{"compound": "LiPaRbS3", "space_group": "Cmcm", "method": "r²SCAN+rVV10", "average QTAIM atomic volume of Rb [Å3]": 27.9, "average QTAIM atomic volume of Li [Å3]": 3.4, "average QTAIM atomic volume of Pa [Å3]": 20.5, "average QTAIM atomic volume of S [Å3]": 34.2}
{"compound": "O18Ra2Ru7", "space_group": "P-1", "method": "r2SCAN", "average QTAIM atomic volume of Ra [Å3]": 25.1, "average QTAIM atomic volume of Ru [Å3]": 10.3, "average QTAIM atomic volume of O [Å3]": 11.7}
{"compound": "TaFeSi", "space_group": "P-62m", "method": "r2SCAN", "average QTAIM atomic volume of Ta [Å3]": 13.8, "average QTAIM atomic volume of Fe [Å3]": 12.0, "average QTAIM atomic volume of Si [Å3]": 15.1}
{"compound": "Al3Ir2Y", "space_group": "P6/mmm", "method": "r2SCAN", "average QTAIM atomic volume of Y [Å3]": 15.9, "average QTAIM atomic volume of Ir [Å3]": 31.2, "average QTAIM atomic volume of Al [Å3]": 8.0}
{"compound": "AuFNi", "space_group": "Pmn2_1", "method": "r2SCAN", "average QTAIM atomic volume of Ni [Å3]": 10.6, "average QTAIM atomic volume of Au [Å3]": 20.9, "average QTAIM atomic volume of F [Å3]": 11.8}
{"compound": "Cu5Pd6Ti", "space_group": "Cmmm", "method": "r2SCAN", "average QTAIM atomic volume of Ti [Å3]": 9.1, "average QTAIM atomic volume of Pd [Å3]": 16.1, "average QTAIM atomic volume of Cu [Å3]": 11.3}
{"compound": "AuScSnTe3", "space_group": "Cmcm", "method": "r²SCAN+rVV10", "average QTAIM atomic volume of Au [Å3]": 23.1, "average QTAIM atomic volume of Sc [Å3]": 12.0, "average QTAIM atomic volume of Sn [Å3]": 26.3, "average QTAIM atomic volume of Te [Å3]": 35.3}
{"compound": "Al7Y3Zn2", "space_group": "R-3m", "method": "r2SCAN", "average QTAIM atomic volume of Y [Å3]": 17.2, "average QTAIM atomic volume of Zn [Å3]": 21.8, "average QTAIM atomic volume of Al [Å3]": 18.8}
{"compound": "K3O9U2Y", "space_group": "P-3m1", "method": "r2SCAN", "average QTAIM atomic volume of K [Å3]": 18.4, "average QTAIM atomic volume of Y [Å3]": 12.5, "average QTAIM atomic volume of U [Å3]": 14.2, "average QTAIM atomic volume of O [Å3]": 15.6}
{"compound": "MgRh2Zr3", "space_group": "P4mm", "method": "r2SCAN", "average QTAIM atomic volume of Mg [Å3]": 6.5, "average QTAIM atomic volume of Zr [Å3]": 18.6, "average QTAIM atomic volume of Rh [Å3]": 25.4}
{"compound": "Ag2Bi2In", "space_group": "P2_1/m", "method": "r²SCAN+rVV10", "average QTAIM atomic volume of Ag [Å3]": 20.5, "average QTAIM atomic volume of In [Å3]": 22.6, "average QTAIM atomic volume of Bi [Å3]": 30.5}
{"compound": "BaSr2CaCl8", "space_group": "Pmmm", "method": "r²SCAN+rVV10", "average QTAIM atomic volume of Ba [Å3]": 25.6, "average QTAIM atomic volume of Sr [Å3]": 18.7, "average QTAIM atomic volume of Ca [Å3]": 13.9, "average QTAIM atomic volume of Cl [Å3]": 31.7}